First-principles data

| crystal | space group | system | method | remark | surface energy per unit area [J/m^2] |
|---|---|---|---|---|---|
| Ba8Sr7Bi8In8IrO48 | P1 | (10-1) surface plane | GGA-PBEsol | - | 0.80 |
| CaGe(BO3)2 | R-3 | (10-17) surface plane | r²SCAN | - | 0.99 |
| Ga7Al24SbN32 | Cm | (20-1) surface plane | r²SCAN | may be polar | 2.53 |
| Hf15ReO32 | P1 | (2-10) surface | r²SCAN | may be polar | 1.57 |
| Zr5N2 | C2/c | (010) surface plane | GGA-PBEsol | - | 2.20 |
| KNaGdTaO5 | P4/nmm | (201) surface | r²SCAN | - | 0.77 |
| spinel ZnSc2S4 | - | (111) surface plane | r2SCAN+rVV10 | - | 0.97 |
| γ′-Ni3Ga | - | (111) surface plane | r²SCAN | - | 1.82 |
| CoNi3Si4 | P21/m | (011) surface plane, ISPIN = 1 | RPBE | - | 1.64 |
| Zr4SiC2 | P63/mmc | (10-12) surface plane | r²SCAN | - | 1.89 |
| Pd3CuGa | Cmmm | (311) surface plane | r²SCAN | - | 1.48 |
| UCo4B | P6/mmm | (10-12) surface plane | r²SCAN | - | 2.33 |
| La3BeScS7 | P63 | (21-31) surface | r²SCAN | - | 0.68 |
| Sc2In2N | R-3m | (10-14) surface plane | r²SCAN | - | 0.91 |
| SrAg | Pnma | (001) surface plane | r²SCAN | - | 0.52 |
| AgZn2InTe4 | I-4 | (103) surface | r²SCAN | - | 0.37 |
| Bi3S4 | R-3m | (0001) surface | r2SCAN+rVV10 | - | 0.15 |
| Ca3Au4 | R-3 | (4-3-11) surface plane | r²SCAN | - | 0.73 |
| HgIn4Se3 | Pmn21 | (010) surface plane | r²SCAN | - | 0.25 |
| Ti5Si4 | P41212 | (100) surface | r²SCAN | - | 2.17 |
| Mn15Ni16Ru | Fm-3m | (110) surface plane | r²SCAN | - | 1.99 |
| La4Ge7 | C2221 | (023) surface | r²SCAN | - | 0.78 |
| NaPaO3 | Pnma | (101) surface | r2SCAN+rVV10 | - | 1.23 |
| Hg2GeTe4 | I-4 | (101) surface plane | r2SCAN+rVV10 | may be polar | 0.41 |